First-principles data

At the transition-state theory with Eckart tunneling on PBE0-D3(BJ)//ωB97X-D3(BJ) level, the gas-phase reaction of Pt(CH3)2(COD) and SiH2I2 yielding Pt(CH3)(COD)I and SiH2ICH3 (cod: 1,5-cyclooctadiene) (remark: not checked against measurements; part of the path wasn't followed, so the barrier may be higher) shows a base-10 logarithm of the limiting high-pressure rate constant k_∞ in cm³ molecule⁻¹ s⁻¹ at 100 °C of -27.7, a base-10 logarithm of the limiting high-pressure rate constant k_∞ in cm³ molecule⁻¹ s⁻¹ at 200 °C of -25.4, a base-10 logarithm of the limiting high-pressure rate constant k_∞ in cm³ molecule⁻¹ s⁻¹ at 300 °C of -23.9 and a base-10 logarithm of the limiting high-pressure rate constant k_∞ in cm³ molecule⁻¹ s⁻¹ at 400 °C of -22.9.

According to HSE06 hybrid DFT, Fe on Ga's site with added H near the interface of amorphous SiO2 on amorphous InGaZnO4 (2.6 Å into the amorphous InGaZnO4 from interface 1) (remark: one site in one model; shallow levels aren't counted; includes a wider rearrangement of the stack) has an equilibrium trap charge state with E_F at E_v of a-InGaZnO4 of 3 e and a stable charge state at the CBM of amorphous InGaZnO4 of 1 e.